Within r2SCAN, Sc₆ZnIn (space group P4/mmm) is found to have an E_form of -0.23 eV per atom.
LiCoTiSe3 (space group P21/m) was studied in r2SCAN, where its n(Co 3d) per atom summed over filled states equals 7.6, its occupied Co 3d band center relative to the valence band maximum equals -2.56 eV, its n(Ti 3d) per atom summed over filled states equals 2.7, its occupied Ti 3d band center relative to the valence band maximum equals -2.74 eV, its n(Se 4p) per atom summed over filled states equals 4.8 and its occupied Se 4p band center relative to the valence band maximum equals -3.46 eV.
Within r2SCAN+rVV10, BiGaSe (space group P3m1) is found to have a Re εr at 633 nm wavelength of 6.6 and an imaginary part of the dielectric function at 633 nm of 2.2.
Sr3GaN3 (space group Pnma) was studied in r2SCAN, where its average Sr Bader charge equals 1.40 e, its average Ga Bader charge equals 1.28 e and its average N Bader charge equals -1.83 e.
Within r2SCAN, Ni₃AuGa₂ (space group P4/mmm) is found to have a Fermi-level DOS projected onto Ni 3d orbitals (per eV per Ni atom) of 0.58, a Fermi-level DOS projected onto Au 5d orbitals (per eV per Au atom) of 0.10, a Fermi-level DOS projected onto Ga 4s orbitals (per eV per Ga atom) of 0.039 and a Fermi-level DOS projected onto Ga 4p orbitals (per eV per Ga atom) of 0.24.
Y₄MgSe₅ (space group I4/m) was studied in r2SCAN (remark: metallic, and in good metals electrons carry most of the heat), where its Pugh ratio (K/G) equals 2.15, its compressional wave velocity equals 4.81 km s⁻¹, its transverse sound velocity equals 2.58 km s⁻¹, its average sound velocity equals 2.88 km s⁻¹, its Debye temperature equals 300 K and its κph,min equals 0.68 W m-1 K-1.
Within r2SCAN, HfNbSi₂As₂ (space group P4mm) is found to have an atomic volume of 16.9 Å3/atom.
Within r2SCAN, La₆AgIn (space group I4/mmm) is found to have a Fermi-level DOS projected onto La 5d orbitals (per eV per La atom) of 0.98, a Fermi-level DOS projected onto La 4f orbitals (per eV per La atom) of 0.11, a Fermi-level DOS projected onto Ag 4d orbitals (per eV per Ag atom) of 0.078, a Fermi-level DOS projected onto In 5s orbitals (per eV per In atom) of 0.030 and a Fermi-level DOS projected onto In 5p orbitals (per eV per In atom) of 0.49.
Within r2SCAN, bcc quicksilver is found to have a Fermi-level DOS projected onto Hg 5d orbitals (per eV per Hg atom) of 0.002.
Within r2SCAN, RuNbO₄ (space group I4₁md) is found to have a solar-weighted absorptance of an optically thick sample of 70 %, a luminous transmittance of a 10 nm thick film of 54 %, a spectral width of the indefinite-permittivity range of 0.00 eV and an interband ε2 averaged over 800–2500 nm of 7.6.
Within r2SCAN, Mn₃Ir (space group P6₃/mmc) is found to have a second-order elastic constant C11 of 220 GPa, a second-order elastic constant C12 of 128 GPa, a second-order elastic constant C13 of 62.2 GPa, a second-order elastic constant C33 of 278 GPa and a second-order elastic constant C44 of 46.4 GPa.
Within r2SCAN, Ti₅CoRh₄ (space group P4/mmm) is found to have a closest Ti–Co contact distance of 2.58 angstrom and a closest Ti–Rh contact distance of 2.62 angstrom.
Zr₅Rh₄Zn (space group P4/mmm) was studied in r2SCAN, where its closest Zr–Rh contact distance equals 2.84 angstrom and its closest Zr–Zn contact distance equals 2.88 angstrom.
YTiPd₆ (space group P4/mmm) was studied in r2SCAN, where its Fermi-level DOS projected onto Y 4d orbitals (per eV per Y atom) equals 0.22, its Fermi-level DOS projected onto Ti 3d orbitals (per eV per Ti atom) equals 0.59 and its Fermi-level DOS projected onto Pd 4d orbitals (per eV per Pd atom) equals 0.074.
Within r2SCAN, Ti₁₃Co₈Al₉ (space group R3m) is found to have a bulk resistivity times mean free path along the axis where the product is largest of 89.9 ×10⁻¹⁶ Ω m² and a degree of spin polarization of the current of -14 %.
Within r2SCAN+rVV10, Li₃PaPu₂Te₆ (space group C2/m) is found to have a m(Pa) of 1.17 Bohr magnetons and a m(Pu) of 5.19 Bohr magnetons.